With AM05+SOC, we obtain for La4Po3Te [Pm-3m] a density of states within about 0.4 eV of the Fermi level of 0.779 states/eV per atom.